scalar-relativistic MP2 gives a free pair of neutral lithium and rhodium atoms (lowest electronic state found, relative to the separate atoms) (remark: not checked against measurements) an interaction energy (1.4 Å apart) of 1.237 eV, an interaction energy (1.5 Å apart) of 0.240 eV, an interaction energy (1.6 Å apart) of -0.254 eV, an interaction energy (1.8 Å apart) of -1.013 eV and an interaction energy (2 Å apart) of -1.671 eV.